{"compound": "free pair of neutral bromine and tungsten atoms", "system": "energy: CM frame, scattering: classical, potential: repulsive part, state: lowest found", "method": "scalar-relativistic Hartree-Fock", "remark": "not checked against measurements", "transport cross-section σtr at E = 100 eV [Å²]": 5.07, "transport cross-section σtr at E = 300 eV [Å²]": 3.19, "transport cross-section σtr at E = 1000 eV [Å²]": 1.77, "transport cross-section σtr at E = 3000 eV [Å²]": 0.982}
{"compound": "free pair of neutral oxygen and lanthanum atoms", "system": "energy: CM frame, scattering: classical, potential: repulsive part, state: lowest found", "method": "scalar-relativistic CCSD(T)", "remark": "not checked against measurements; a point of its curve is missing", "transport cross-section σtr at E = 1000 eV [Å²]": 0.936}